Calculated properties

## SiO<sub>2</sub>, silicon recoil atom, α-quartz structure, bonded to 4 O, 180-atom cell at 0 K, kicked about 3° off [11-20], 56° from pointing at a bonded neighbour, on a line that passes 0.3 Å from the Si atom 4.9 Å ahead, one trajectory after a recoil of 42.8 eV
r2SCAN molecular dynamics results
number of oxygen vacancies remaining: 0.00
number of silicon vacancies remaining: 1
number of displaced atoms remaining (interstitial, off-site or antisite): 6
N<sub>repl</sub> (same-species replacements): 0.00
final PKA distance d<sub>final</sub> from its starting site: 3.8 Å